(NH4)3Ga2(PO4)3 (C2/c, #15) by r2SCAN → electrons per atom (filled shells, N 2p) 4.2, band centre from the valence band top (filled shells, N 2p) -7.12 eV, electrons per atom (filled shells, H 1s) 0.5, band centre from the valence band top (filled shells, H 1s) -7.23 eV, electrons per atom (filled shells, Ga 4s) 0.5, band centre from the valence band top (filled shells, Ga 4s) -7.39 eV